First-principles data

compound	symmetry	case	method	remark	result
AsMo<sub>2</sub>P	P-6m2	point defect Mo<sub>As</sub><sup>0</sup>, 36 atoms per supercell, pure elements as reference	DFT (r2SCAN)	-	defect formation energy 3.8 eV
CoF<sub>6</sub>Pt	R-3	point defect Cr<sub>Co</sub>, 1/4 substitution	hybrid DFT (HSE06)	doubtful	theoretical largest E<sub>g</sub> near the Fermi energy 1.528 eV
MoNTa	P4/nmm	point defect Ca<sub>Ta</sub>, 1/8 substitution	DFT-PBEsol	-	average DOS within approximately ±0.4 eV of the Fermi level 0.298 states/eV per atom
6R-S<sub>2</sub>Ta	-	point defect Ti<sub>Ta</sub> (site 1 of 2), 1/8 substitution	PBEsol+DMFT	-	largest persistent d-electron local moment in the paramagnet 0.126 Bohr magnetons; maximum instantaneous local moment of a d shell 1.499 Bohr magnetons
CuFe<sub>2</sub>Pd<sub>6</sub>	Fmmm	(010) facet, 10.9 Å thick layer	DFT-PBEsol	-	magnetization M 0.9 μB/atom
Hf<sub>4</sub>Pd<sub>3</sub>Rh	Pm	point defect Ag<sub>Pd</sub> (site 2 of 3), 1/12 substitution	DFT (r2SCAN)	-	unit cell dimension a 5.420 Å; unit-cell edge length b 4.410 Å; c-axis lattice parameter 6.148 Å; mean distance between the dopant and its 11 nearest neighbours 2.929 Å; relative change in mean atomic volume 0.481 %
CoPt2Cu2	R-3m	(10-11) surface, 9.2 Å film	DFT-PBEsol	-	average DOS within approximately ±0.2 eV of the Fermi level 0.833 states/eV per atom; DOS spin polarization near E<sub>F</sub> -48.67 %; largest on-site spin moment 2.004 Bohr magnetons
InAu2Sb	P-6m2	(11-20) surface, 8.6 Å film	MACE-MPA-0 (machine-learned potential)	-	specific surface energy 0.5 J/m²